Computed values

Within TASK on r2SCAN geometries, crystalline silicon (Fd-3m) with 3.9×10²⁰ cm⁻³ of manganese impurities occupying 0.781% of the lattice sites (neutral dopants on a regular lattice, r2SCAN cell of the dopant-free crystal, SOC off) (remark: not checked against measurements; its carriers are neither clearly free nor bound) is found to have a shift of the conduction band edge on doping (aligned at the host's cores) of 0.033 eV, a spectral weight kept by the conduction band edge of 97 %, a share of the conduction band edge on Mn of 3.2 % and a spin splitting of the conduction band edge (minority minus majority) of -0.033 eV.
Within HSE06 on r2SCAN geometries, BP (F-43m) with Cd on 1.56% of the B sites (6.7×10²⁰ cm⁻³) (periodic array of neutral dopants, at the undoped r2SCAN lattice, no spin-orbit coupling) (remark: not checked against measurements; its carriers are neither clearly free nor bound) is found to have a shift of the conduction band edge on doping (aligned at the host's cores) of 0.033 eV, a spectral weight kept by the conduction band edge of 96 % and a share of the conduction band edge on Cd of 1.1 %.
Si-site-doped SiGe (F-43m) with 7.3×10²⁰ Mn atoms per cm³ (3.12% of that sublattice) (ordered-alloy model without spin-orbit coupling, periodic arrangement of neutral dopant atoms, undoped bulk r2SCAN cell dimensions) was studied in TASK on r2SCAN geometries (remark: not checked against measurements; its carriers are neither clearly free nor bound), where its shift of the conduction band edge on doping (aligned at the host's cores) equals 0.066 eV, its spectral weight kept by the conduction band edge equals 94 %, its share of the conduction band edge on Mn equals 3.5 % and its spin splitting of the conduction band edge (minority minus majority) equals -0.048 eV.
Within HSE06 on r2SCAN+rVV10 geometries, 2H-MoS2 (P63/mmc) with Ti on 12.5% of the Mo sites (2.3×10²¹ cm⁻³) (bulk layered crystal, periodic array of neutral dopants, at the undoped r2SCAN+rVV10 lattice, no spin-orbit coupling) (remark: not checked against measurements; its carriers are neither clearly free nor bound) is found to have a shift of the conduction band edge on doping (aligned at the host's cores) of 0.150 eV, a spectral weight kept by the conduction band edge of 92 % and a share of the conduction band edge on Ti of 2.0 %.